crystal; space group; functional; average nearest-neighbor distance at the 8-coordinate Sc site [angstrom]
YScTa2O8; C2; GGA-PBE; 2.292
LaScNb2O8 (lanthanum scandium niobium oxide); C2; GGA-PBE; 2.312
ScTaO4 (scandium tantalate); C2/c; GGA-PBEsol; 2.230